* polar orthorhombic (Pca21) Hf0.75Zr0.25O2 with Sc on 6.25% of the cation sites and compensating vacancies on 1.56% of the O sites, stress-free, one quasi-random Hf23Zr7Sc2O63 cell, lowest unconstrained path found for polarization reversal in 32 formula units: DFT-r2SCAN (remark: not checked against measurements) barrier height for polarization switching 54.6 meV per formula unit
* polar orthorhombic (Pca21) HfO₂ with Ag on 6.25% of the cation sites and compensating vacancies on 4.69% of the O sites, stress-free, one quasi-random Hf30Ag2O61 cell: r2SCAN+rVV10 (remark: not checked against measurements) ε∞ (mean) 4.72